Compound; System; Theory; Remark; Result
gaseous Sn(NH2)3; name: triamidotin; binary-encounter-Bethe (BEB) theory on Hartree-Fock orbitals with an ωB97M-V threshold; not checked against measurements; "total ionization cross section at an incident electron energy of 8 eV 0.0608 Å²; total ionization cross section at an incident electron energy of 10 eV 0.352 Å²; total ionization cross section at an incident electron energy of 12 eV 0.950 Å²; total ionization cross section at an incident electron energy of 15 eV 2.28 Å²; total ionization cross section at an incident electron energy of 20 eV 4.73 Å²; total ionization cross section at an incident electron energy of 30 eV 8.21 Å²"
aqueous [RuF3(OH)3]²⁻; octahedral, triplet; ωB97M-V/SMD//B3LYP-D4 with no outer waters; -; "lowest Ru–F Wiberg bond index 0.35; maximum Ru–F Wiberg bond index 0.43; lowest Ru–OH Wiberg bond index 0.61; max Wiberg BO for Ru–hydroxo bonds 0.66"